Calculated properties

gaseous Y(EtCp)3, name: tris(ethylcyclopentadienyl)yttrium by binary-encounter-Bethe (BEB) theory on G0W0 levels//ωB97X-D3(BJ) (remark: not checked against measurements) → electron-impact ionization rate coefficient (Maxwellian electrons, kT = 2 eV) 3.1e-15 m³/s, electron-impact ionization rate coefficient (Maxwellian electrons, kT = 3 eV) 1.9e-14 m³/s, electron-impact ionization rate coefficient (Maxwellian electrons, kT = 5 eV) 9.9e-14 m³/s, electron-impact ionization rate coefficient (Maxwellian electrons, kT = 10 eV) 4.5e-13 m³/s
gaseous Ni(dmamp), name: (1-dimethylamino-2-methyl-2-propoxo)nickel by binary-encounter-Bethe (BEB) theory on G0W0 levels//ωB97X-D3(BJ) (remark: not checked against measurements) → electron-impact ionization rate coefficient (Maxwellian electrons, kT = 2 eV) 1.2e-15 m³/s, electron-impact ionization rate coefficient (Maxwellian electrons, kT = 3 eV) 7.2e-15 m³/s, electron-impact ionization rate coefficient (Maxwellian electrons, kT = 5 eV) 3.9e-14 m³/s, electron-impact ionization rate coefficient (Maxwellian electrons, kT = 10 eV) 1.9e-13 m³/s
gaseous SiBr(NMe2), name: bromo(dimethylamido)silicon by binary-encounter-Bethe (BEB) theory on G0W0 levels//ωB97X-D3(BJ) (remark: not checked against measurements) → electron-impact ionization rate coefficient (Maxwellian electrons, kT = 2 eV) 6.5e-16 m³/s, electron-impact ionization rate coefficient (Maxwellian electrons, kT = 3 eV) 4.7e-15 m³/s, electron-impact ionization rate coefficient (Maxwellian electrons, kT = 5 eV) 2.7e-14 m³/s, electron-impact ionization rate coefficient (Maxwellian electrons, kT = 10 eV) 1.3e-13 m³/s
gaseous SnEtCl3, name: trichloro(ethyl)tin by binary-encounter-Bethe (BEB) theory on G0W0 levels//ωB97X-D3(BJ) (remark: not checked against measurements) → electron-impact ionization rate coefficient (Maxwellian electrons, kT = 2 eV) 3.2e-16 m³/s, electron-impact ionization rate coefficient (Maxwellian electrons, kT = 3 eV) 3.3e-15 m³/s, electron-impact ionization rate coefficient (Maxwellian electrons, kT = 5 eV) 2.5e-14 m³/s, electron-impact ionization rate coefficient (Maxwellian electrons, kT = 10 eV) 1.4e-13 m³/s